According to r2SCAN, ilmenite-type TiSnO3 has a density of 4.43 g/cm³, an energy above competing phases of 11 meV/atom and a cohesive energy of 5.84 eV/atom. According to r2SCAN, SrYS2 (No. 227) has a density of 4.20 g/cm³, an energy above competing phases of 31 meV/atom and a states at Fermi level of 0.37 per eV per atom. According to r2SCAN+rVV10, BeCdSiP4 (No. 82) has a density of 3.51 g/cm³ and a cohesive energy of 3.61 eV/atom. At the r2SCAN level, K3Cd2In2As4 (No. 119) shows a density of 4.52 g/cm³, an energy above competing phases of 82 meV/atom, a cohesive energy of 2.36 eV/atom and a states at Fermi level of 0.20 per eV per atom. At the r2SCAN level, HoAl3SiC4 (No. 156) shows a density of 4.98 g/cm³ and an energy above competing phases of 81 meV/atom. At the r2SCAN+rVV10 level, FeGa4As4Se (No. 8) shows a density of 5.27 g/cm³ and a cohesive energy of 3.58 eV/atom. According to r2SCAN+rVV10, beta-InGaO3 has a density of 6.32 g/cm³, an energy above competing phases of 10 meV/atom and a cohesive energy of 4.87 eV/atom. At the r2SCAN level, Pt3Ga2Al3Si (No. 156) shows a density of 9.10 g/cm³, an energy above competing phases of 11 meV/atom, a cohesive energy of 5.04 eV/atom and a states at Fermi level of 0.34 per eV per atom.